DFT results

In the lab, bulk SrHfO3 (cubic perovskite, Pm-3m) shows a band gap of 6.1 eV. When the (1 0 0) facet of tetragonal SrHfO₃ (11.4 Å film) is calculated with PBEsol (remark: doubtful), the theoretical VBM–CBM gap is 3.88 eV.

When a (0001)-oriented slab of MgO (about 11 Å thick, with Zn for the outermost Mg) is calculated with HSE06@PBE, the CBM depth below vacuum is 3.57 eV.